DFT results

formula	space group	theory	result
BiNa₄KO₅	C2/m	r2SCAN shifted to the HSE06 gap	refractive index n (λ → ∞) 1.83; electronic dielectric constant 3.37; refractive index at 589 nm 1.96; long-wavelength Δn 0.047; optical birefringence at 589 nm 0.049; E_onset (direct absorption, α = 1/μm) 2.55 eV
Mn₂SrF₆	C2/m	r2SCAN+U shifted to the HSE06 gap	refractive index n (λ → ∞) 1.44; electronic dielectric constant 2.08; refractive index at 589 nm 1.45; long-wavelength Δn 0.008; optical birefringence at 589 nm 0.009; Abbe number 77
Eu6SeO12	R-3	r2SCAN shifted to the HSE06 gap	refractive index n (λ → ∞) 2.09; electronic dielectric constant 4.37; refractive index at 589 nm 2.19; long-wavelength Δn 0.102; optical birefringence at 589 nm 0.121; Abbe number 12
ZnRb₂GeCl₆	R-3	r2SCAN+rVV10 shifted to the HSE06 gap	refractive index n (λ → ∞) 1.97; electronic dielectric constant 3.89; refractive index at 589 nm 2.06; long-wavelength Δn 0.003; optical birefringence at 589 nm 0.003; Abbe number 13
MnKRbSe₂S	C2/m	r2SCAN+rVV10 shifted to the HSE06 gap	refractive index n (λ → ∞) 2.63; electronic dielectric constant 6.93; refractive index at 589 nm 2.67; long-wavelength Δn 0.591; optical birefringence at 589 nm 1.339; E_onset (direct absorption, α = 1/μm) 1.03 eV
Ba₂LiNaH₆	Fm-3m	r2SCAN shifted to the HSE06 gap	refractive index n (λ → ∞) 2.02; electronic dielectric constant 4.08; refractive index at 589 nm 2.11; Abbe number 15; E_onset (direct absorption, α = 1/μm) 3.54 eV; computed energy difference ΔE (absorption onset minus band gap) 0.39 eV
Dy2GeBr2	P-3m1	r2SCAN+rVV10 shifted to the HSE06 gap	refractive index n (λ → ∞) 3.43; electronic dielectric constant 11.8; refractive index at 589 nm 2.47; long-wavelength Δn 1.070; optical birefringence at 589 nm 0.799; E_onset (direct absorption, α = 1/μm) 0.87 eV
ScRhO3	Cmcm	r2SCAN shifted to the HSE06 gap	refractive index n (λ → ∞) 2.52; electronic dielectric constant 6.37; refractive index at 589 nm 2.64; long-wavelength Δn 0.102; optical birefringence at 589 nm 0.110; Abbe number 17
C₁₂H₁₃N₅O₅	P2₁	r2SCAN+rVV10 shifted to the HSE06 gap	refractive index n (λ → ∞) 1.80; electronic dielectric constant 3.23; refractive index at 589 nm 1.85; long-wavelength Δn 0.321; optical birefringence at 589 nm 0.360; Abbe number 19
Zr₂ON₂	Cc	r2SCAN shifted to the HSE06 gap	refractive index n (λ → ∞) 2.62; electronic dielectric constant 6.86; refractive index at 589 nm 2.77; long-wavelength Δn 0.179; optical birefringence at 589 nm 0.218; Abbe number 13
C₂₀H₁₆	P-1	r2SCAN+rVV10 shifted to the HSE06 gap	refractive index n (λ → ∞) 1.89; electronic dielectric constant 3.57; refractive index at 589 nm 1.96; long-wavelength Δn 0.326; optical birefringence at 589 nm 0.385; Abbe number 16
LaCsPo₂	R-3m	r2SCAN shifted to the HSE06 gap + spin-orbit coupling	refractive index n (λ → ∞) 2.61; electronic dielectric constant 6.82; refractive index at 589 nm 3.36; long-wavelength Δn 0.175; optical birefringence at 589 nm 0.591; E_onset (direct absorption, α = 1/μm) 1.89 eV
Pu₃PaRb₃S₈	R-3m	r2SCAN+rVV10 shifted to the HSE06 gap	refractive index n (λ → ∞) 2.28; electronic dielectric constant 5.19; refractive index at 589 nm 2.10; long-wavelength Δn 0.379; optical birefringence at 589 nm 0.105; E_onset (direct absorption, α = 1/μm) 1.63 eV
GaReSi	P4/nmm	r2SCAN shifted to the HSE06 gap	refractive index n (λ → ∞) 4.26; electronic dielectric constant 18.2; refractive index at 589 nm 4.97; long-wavelength Δn 0.298; optical birefringence at 589 nm 1.454; E_onset (direct absorption, α = 1/μm) 1.32 eV
Li₃IBr₂	Cc	r2SCAN+rVV10 shifted to the HSE06 gap	refractive index n (λ → ∞) 1.73; electronic dielectric constant 2.99; refractive index at 589 nm 1.76; long-wavelength Δn 0.001; optical birefringence at 589 nm 0.001; Abbe number 34
Pt2RhO6	C2/m	r2SCAN+rVV10 shifted to the HSE06 gap	refractive index n (λ → ∞) 3.36; electronic dielectric constant 11.3; refractive index at 589 nm 1.94; long-wavelength Δn 1.470; optical birefringence at 589 nm 0.709; E_onset (direct absorption, α = 1/μm) 1.33 eV
Sc₂Sr₃O₅Se	P4/mmm	r2SCAN shifted to the HSE06 gap	refractive index n (λ → ∞) 2.06; electronic dielectric constant 4.23; refractive index at 589 nm 2.12; long-wavelength Δn 0.010; optical birefringence at 589 nm 0.014; Abbe number 25
K2Pb(SeO3)2	R-3m	r2SCAN shifted to the HSE06 gap	refractive index n (λ → ∞) 1.84; electronic dielectric constant 3.37; refractive index at 589 nm 1.88; long-wavelength Δn 0.123; optical birefringence at 589 nm 0.134; Abbe number 29
ZnTl₂Br₄	P2₁/m	r2SCAN+rVV10 shifted to the HSE06 gap	refractive index n (λ → ∞) 2.08; electronic dielectric constant 4.32; refractive index at 589 nm 2.16; long-wavelength Δn 0.092; optical birefringence at 589 nm 0.106; Abbe number 19
MgGeSiO5	C2/c	r2SCAN shifted to the HSE06 gap	refractive index n (λ → ∞) 1.69; electronic dielectric constant 2.85; refractive index at 589 nm 1.70; long-wavelength Δn 0.018; optical birefringence at 589 nm 0.017; Abbe number 70
PuLa₂Cs₃Se₆	C2/m	r2SCAN+rVV10 shifted to the HSE06 gap	refractive index n (λ → ∞) 2.12; electronic dielectric constant 4.49; refractive index at 589 nm 2.20; long-wavelength Δn 0.095; optical birefringence at 589 nm 0.119; E_onset (direct absorption, α = 1/μm) 3.02 eV
C₁₁H₉FN₂O₃	P-1	r2SCAN+rVV10 shifted to the HSE06 gap	refractive index n (λ → ∞) 1.74; electronic dielectric constant 3.04; refractive index at 589 nm 1.79; long-wavelength Δn 0.421; optical birefringence at 589 nm 0.476; Abbe number 23
Ga₂MgSiAs₄	I-42m	r2SCAN shifted to the HSE06 gap	refractive index n (λ → ∞) 3.12; electronic dielectric constant 9.76; refractive index at 589 nm 3.63; long-wavelength Δn 0.038; optical birefringence at 589 nm 0.150; E_onset (direct absorption, α = 1/μm) 1.68 eV
C₁₀H₁₂O₃	P2₁	r2SCAN+rVV10 shifted to the HSE06 gap	refractive index n (λ → ∞) 1.70; electronic dielectric constant 2.88; refractive index at 589 nm 1.73; long-wavelength Δn 0.129; optical birefringence at 589 nm 0.144; Abbe number 34